compound; symmetry; theory; result
monoclinic AgAu2CuS8; P2, monoclinic; HSE06; "median energy of optical excitations 3.732 eV; ΔE_mix vs. P2/c AuAgS4 and P2/c AuCuS4 13.16 meV atom⁻¹"
rhombohedral cadmium metastannate (CdSnO3); R-3c, rhombohedral; HSE06; median energy of optical excitations 10.22 eV
monoclinic Ge6S2SeSn4Te7; Pm, monoclinic; MVS; median energy of optical excitations 1.854 eV
rhombohedral MgO3Pt; R3c, rhombohedral; r2SCAN; median energy of optical excitations 4.099 eV
orthorhombic S4Sb4Se4Si; Imm2, orthorhombic; MS2; "median energy of optical excitations 3.550 eV; ΔE_mix vs. F-43m Sb4SiSe8 and F-43m Sb4SiS8 4.077 meV atom⁻¹"
andalusite-type Al2GeO5; -; HSE06; median energy of optical excitations 14.01 eV
cubic HfLi4Pb4Rh4Ti3; P-43m, cubic; r2SCAN; "median energy of optical excitations 2.716 eV; ΔE_mix vs. F-43m LiHfRhPb and F-43m LiTiRhPb 1.179 meV atom⁻¹"
triclinic NaO5PTe; P-1, triclinic; r2SCAN; median energy of optical excitations 9.200 eV
CsNa5As2; P3m1; HSE06; median energy of optical excitations 3.135 eV
MgAs3P; Pc; SCAN+rVV10; median energy of optical excitations 4.048 eV
triclinic AsO8PZn3; P1, triclinic; DD-r2SCANH; median energy of optical excitations 14.61 eV
monoclinic PtS8TiZr2; P2/m, monoclinic; MS-PBEl; median energy of optical excitations 3.301 eV
orthorhombic AgH4K3; Imm2, orthorhombic; r2SCAN; median energy of optical excitations 5.324 eV
Sr2Te5Se; Cmm2; HSE06+BSE; median energy of optical excitations 3.499 eV
orthorhombic Ag2GeS3; Cmc2_1, orthorhombic; HSE06; median energy of optical excitations 6.524 eV
LaScVAsO8; I-4m2; r2SCAN; "median energy of optical excitations 7.890 eV; ΔE_mix vs. I-4m2 Sc2VAsO8 and I-4m2 La2VAsO8 45.59 meV atom⁻¹"
orthorhombic Ag2SSnTe2; Cmc2_1, orthorhombic; r2SCAN; median energy of optical excitations 3.081 eV
2H-germanium; -; mBJ; median energy of optical excitations 3.685 eV
monoclinic SiSn; P2_1, monoclinic; optB88-vdW; median energy of optical excitations 1.783 eV
monoclinic Ag2Al2SSe3; C2, monoclinic; HSE06; median energy of optical excitations 6.844 eV
orthorhombic BaBiCuS3; Cmcm, orthorhombic; r2SCAN; median energy of optical excitations 4.690 eV
monoclinic AgCuLi10O8; C2/m, monoclinic; G0W0+BSE; median energy of optical excitations 7.375 eV
monoclinic Cd3Hg3Mg4S2Se8; Pm, monoclinic; M06-SX; median energy of optical excitations 6.200 eV
SiGeO4; I-4; PBEsol; "median energy of optical excitations 11.19 eV; ΔE_mix vs. I-42d SiO2 and I-42d GeO2 12.33 meV atom⁻¹"